Calculations on the oxidation of the Ge–Si bond in GeH₃-SiH₃ (a cluster model of SiGe) by aqueous H₂O₂ in the presence of F⁻ (3 further explicit waters, etchant at 1 mol/L, its parts already together, multistep oxidation) with ωB97M-V/C-PCM//B3LYP-D4 (remark: this method missed its lab check; no saddle was found, so a constrained structure stands in for it; in ωB97M-V/SMD it lies below a neighboring minimum, so is no barrier from that side) yield a Gibbs energy of the third transition state relative to the separated reactants (Si-O forms, 25 °C) of 44.6 kJ/mol.

With LC-ωPBE-D3(BJ)/SMD//B3LYP-D4, we obtain for OH⁻-induced rupture of the Si–Si bond in the model silicon cluster SiF₃-SiF₃ in water (3 further explicit waters, etchant at 1 mol/L, associative path) (remark: this method missed its lab check; the vibrations don't confirm a saddle) a Gibbs energy of the third transition state relative to the separated reactants (Si-O forms, 25 °C) of -52.9 kJ/mol.

Calculations on the aqueous cleavage of the Ge-Si bond of GeH3-SiH3 (a cluster model of SiGe) by F⁻ with NH4⁺ (3 further explicit waters, etchant at 1 mol/L, its parts already together, direct path with no adduct) with LC-ωPBE-D3(BJ)/SMD//B3LYP-D4 (remark: this method missed its lab check; in ωB97M-V/SMD it lies below a neighboring minimum, so is no barrier from that side) yield a Gibbs energy of the third transition state relative to the separated reactants (H transfer, 25 °C) of 169.0 kJ/mol.

Calculations on the hafnium silicate model compound Si(OH)₃-OHf(OH)₃ undergoing Si–O cleavage by H₃PO₄ in aqueous medium (3 further explicit waters, etchant at 1 mol/L, associative path) with ωB97M-V/SMD//B3LYP-D4 (remark: this method missed its lab check; in ωB97M-V/SMD it lies below a neighboring minimum, so is no barrier from that side; includes the metal's uptake of water; the metal may hold too few waters; forms with a further bridge, which can be much lower, were left out) yield a Gibbs energy of the third transition state relative to the separated reactants (H transfer, 25 °C) of -11.1 kJ/mol.

Calculations on the nucleophilic cleavage by F⁻ of the Si–N bond in the Si(NH₂)₂(OH)-NHSiH₃ cluster model of Si3N4 in aqueous media (6 further explicit waters, etchant at 1 mol/L, associative path) with r²SCAN-D4/SMD//B3LYP-D4 (remark: this method missed its lab check; in ωB97M-V/SMD it lies below a neighboring minimum, so is no barrier from that side) yield a Gibbs energy of the third transition state relative to the separated reactants (Si-N breaks and H transfer, 25 °C) of 28.0 kJ/mol.

Calculations on Si–N bond cleavage by aqueous H₂F₃⁻ in the silicon nitride cluster model Si(OH)F₂-NHSiH₃ (3 further explicit waters, etchant at 1 mol/L, associative path) with ωB97M-V/C-PCM//B3LYP-D4 (remark: this method missed its lab check; no saddle was found, so a constrained structure stands in for it) yield a Gibbs energy of the third transition state relative to the separated reactants (Si-N breaks, 25 °C) of -3.7 kJ/mol.

With DLPNO-CCSD(T)/CBS//B3LYP-D4 plus ωB97M-V/SMD solvation, we obtain for the Si(NH₂)₂(OH)-NHSiH₃ + H2O reaction in aqueous solution (Si–N cleavage, silicon nitride cluster model) (2 further explicit waters, in pure water, associative path) (remark: this method missed its lab check; in ωB97M-V/SMD it lies below a neighboring minimum, so is no barrier from that side) a Gibbs energy of the third transition state relative to the separated reactants (H transfer, 25 °C) of 42.8 kJ/mol.

Calculations on cleavage of the Si-Si linkage in the Si cluster model SiH₃-SiH₃ by aqueous F⁻ (2 further explicit waters, etchant at 1 mol/L, associative path) with r²SCAN-D4/SMD//B3LYP-D4 (remark: this method missed its lab check; no saddle was found, so a constrained structure stands in for it) yield a Gibbs energy of the third transition state relative to the separated reactants (Si-O forms, 25 °C) of 79.5 kJ/mol.

Calculations on the aqueous cleavage of the Si-N bond of SiF3-NHBH2 (a cluster model of SiBN) by HF (3 further explicit waters, etchant at 1 mol/L, associative path) with ωB97M-V/SMD//B3LYP-D4 (remark: this method missed its lab check; in ωB97M-V/SMD it lies below a neighboring minimum, so is no barrier from that side) yield a Gibbs energy of the third transition state relative to the separated reactants (Si-N breaks, 25 °C) of 16.4 kJ/mol.

With LC-ωPBE-D3(BJ)/SMD//B3LYP-D4, we obtain for the aqueous Si(OH)₂F-GeH₃ + HF reaction (Si–Ge cleavage, SiGe cluster model) (3 further explicit waters, etchant at 1 mol/L, associative path) (remark: this method missed its lab check; in ωB97M-V/SMD it lies below a neighboring minimum, so is no barrier from that side) a Gibbs energy of the third transition state relative to the separated reactants (2 H transfers, 25 °C) of 60.5 kJ/mol.

Calculations on F⁻-induced Si-Ge bond rupture with NH₄⁺ present in the SiH₂(GeH₃)-GeH₃ cluster model of SiGe in aqueous media (3 further explicit waters, etchant at 1 mol/L, its parts already together, associative path) with ωB97M-V/C-PCM//B3LYP-D4 (remark: this method missed its lab check; no saddle was found, so a constrained structure stands in for it) yield a Gibbs energy of the third transition state relative to the separated reactants (Si-O forms, 25 °C) of 73.3 kJ/mol.

Calculations on the aqueous cleavage of the Si-O bond of SiF3-OTi(OH)3 (a cluster model of a silicate of Ti) by water (3 further explicit waters, in pure water, associative path) with PBE0-D3(BJ)/SMD//B3LYP-D4 (remark: this method missed its lab check; the vibrations don't confirm a saddle; includes the metal's uptake of water; the metal may hold too few waters; forms with a further bridge, which can be much lower, were left out) yield a Gibbs energy of the third transition state relative to the separated reactants (Si-O breaks, 25 °C) of 50.7 kJ/mol.

With ωB97M-V/SMD//B3LYP-D4, we obtain for the cleavage of the Si–Ge bond by aqueous F⁻ in the SiH₂F-GeH₃ cluster model of SiGe (3 further explicit waters, etchant at 1 mol/L, associative path) (remark: this method missed its lab check; no saddle was found, so a constrained structure stands in for it) a Gibbs energy of the third transition state relative to the separated reactants (Si-O forms, 25 °C) of 28.5 kJ/mol.